First-principles data

Formula  Symmetry  System  Theory  Remark  Extrinsic diffusion activation energy (fixed vacancy concentration) [eV]
Ti2CN  I41/amd  vacancy-mediated migration of Os, alloy with ordered site occupancy, diffusing atom at a Ti lattice site, forming a pair with a missing Ti atom  r2SCAN meta-GGA  this method missed its lab check  3.81
ScAl  Pm-3m  Mn migration by the vacancy mechanism, on Sc's site, paired with a vacancy of Sc  RPBE on r2SCAN geometries  the same calculation in r2SCAN missed its lab check; the whole cell distorts, so it may depend on the cell's size; an upper bound  1.33
NiSi (nickel monosilicide)  Pnma  vacancy-mediated migration of Ir, initial Ir substitution on the Si sublattice with an Si vacancy, most stable pair places Ir on a Ni site, setting b < a < c  PBEsol on r2SCAN geometries  the same calculation in r2SCAN missed its lab check  0.67
RuTi  Pm-3m  vacancy-mediated migration of Mg, substituting for Ti, as a complex with a vacant Ti site  optB86b-vdW on r2SCAN geometries  the same calculation in r2SCAN missed its lab check; may not be converged with the cell's size; an upper bound  2.92
CoSi2 (cobalt disilicide)  Fm-3m  vacancy-mediated migration of Fe, substituting for Co, as a complex with a vacant Co site  RPBE on r2SCAN geometries  the same calculation in r2SCAN missed its lab check; an upper bound; a lower path may be missing  2.01
PtAl2 (platinum dialuminide)  Fm-3m  vacancy-mediated migration of Y, substituting for Al, as a complex with a vacant Al site  PBEsol on r2SCAN geometries  the same calculation in r2SCAN missed its lab check; may not be converged with the cell's size  0.37
TiC (titanium carbide)  Fm-3m  vacancy-mediated migration of Bi, substituting for Ti, as a complex with a vacant Ti site  PBEsol on r2SCAN geometries  the same calculation in r2SCAN missed its lab check; a lower path may be missing  2.76
Pd2Si (palladium silicide)  P-62m  vacancy-mediated migration of Bi, substituting for Pd, as a complex with a vacant Pd site  PBEsol on r2SCAN geometries  the same calculation in r2SCAN missed its lab check  0.89
NiSi2 (nickel disilicide)  Fm-3m  vacancy-mediated migration of Ir, substituting for Ni, as a complex with a vacant Ni site  PBEsol on r2SCAN geometries  the same calculation in r2SCAN missed its lab check; an upper bound  4.34
Mo2C (dimolybdenum carbide)  Pbcn  vacancy-mediated migration of Au, on the Mo site, paired with a V_Mo, axes a < c < b  optB86b-vdW on r2SCAN geometries  the same calculation in r2SCAN missed its lab check  2.35
TaC  Fm-3m  Os migration by the vacancy mechanism, on Ta's site, paired with a vacancy of Ta  optB86b-vdW on r2SCAN geometries  the same calculation in r2SCAN missed its lab check  4.50
Ru2Al3  I4/mmm  vacancy-mediated migration of Cr, substituting for Al, as a complex with a vacant Al site  PBEsol on r2SCAN geometries  the same calculation in r2SCAN missed its lab check; an upper bound  0.60